| formula | system | functional | remark | quadrupole coupling C_Q of ¹⁷O [MHz] |
|---|---|---|---|---|
| a-InGaZnO$_4$ (cooling rate 270 K/ps) | O atom (bonded to 4 In; 3.70 Å from the defect) at an O vacancy (charge +2; the missing O was bonded to 3 In and 1 Ga; nearest metals In at 2.0 Å, In at 2.2 Å, Ga at 2.8 Å, In at 2.8 Å and In at 3.5 Å) | LAK on r2SCAN geometries | such values missed their lab check; a learned potential made the glass; the structure isn't a minimum in HSE06; includes a lasting rearrangement of the glass | -2.40 |